Simulation summary

MgZn$_3$O$_4$ in P2$_1$/m, (010) face, film 4.5 angstroms in thickness by r²SCAN => mean nearest-neighbour distance 2.025 Å, height difference between the highest and lowest nuclei in the film 2.925 Å, shortest nearest-neighbor distance 1.990 Å
NbVI6 in P-31m, neutral V interstitial, 24-atom cell by r2SCAN0 (remark: doubtful) => theoretical widest band gap in the vicinity of the Fermi level 1.542 eV, theoretical occupied-unoccupied gap 1.542 eV
DyCuOSe in P4/nmm, (101) face, film 3.5 angstroms in thickness by r²SCAN (remark: not the ground state; doubtful: the cell isn't fully relaxed) => surface energy γ 0.63 J/m^2
MgNi$_2$P$_2$ in I4/mmm, point defect $\mathrm{Cu_{Ni}}$, sublattice concentration 1/10 by r²SCAN => unit cell dimension a 3.820 Å, c lattice constant 9.055 Å, average distance from the impurity site to the 4 nearest atoms 2.303 Å, change in average atomic volume 0.810 %
YWC$_2$ in Pnma, (110) face, film 7.2 angstroms in thickness by r²SCAN => mean nearest-neighbour distance 2.072 Å, height difference between the highest and lowest nuclei in the film 6.429 Å, shortest nearest-neighbor distance 1.827 Å
Mg$_2$Sc$_3$Ni$_2$, (110) film, ~11 Å thick, indexed on the ordered crystal's axes, outermost Mg replaced by Cd by HSEsol (remark: doubtful) => WF 3.84 eV
CsAuClF$_2$ in C2/m by r²SCAN => unit cell dimension a 10.06 Å, unit cell dimension b 6.579 Å, c lattice constant 9.008 Å, density ρ 4.902 g/cm3, mean nearest-neighbour distance 2.269 Å, β (conventional cell) 113.6 °
La$_2$Pd$_2$O$_5$ in P4$_2$/m by PBEsol => theoretical smallest valence-to-conduction band gap at the same k-point 1.377 eV
In$_2$Sb$_4$Se$_4$Te$_5$ in Cm, sheet, 2-layer-thick film by rVV10 (remark: doubtful) => EA 5.07 eV
FeAsO$_4$ in P$\bar{1}$, point defect $\mathrm{Mn_{Fe}}$, sublattice concentration 1/10 by r2SCAN+rVV10 => M$_{tot}$ per cell 1 Bohr magnetons, highest spin magnetic moment among all atomic sites 3.952 Bohr magnetons
Mg$_2$PdAl in P6$_3$/mmc, (0001) face, film 8.6 angstroms in thickness by PBEsol => surface energy γ 0.88 J/m^2
cubic Mn$_7$CdO$_{12}$ by SOGGA => DOS within ~0.4 eV of E$_F$ 0.294 states/eV per atom, spin polarisation in the vicinity of the Fermi level 16.26 %, highest spin magnetic moment among all atomic sites 3.739 Bohr magnetons